When Al3BP3Sb (No. 156) is calculated with DFT-r2SCAN, the lowest ω_opt(Γ) (< 0 if imaginary) is 51.93 cm⁻¹.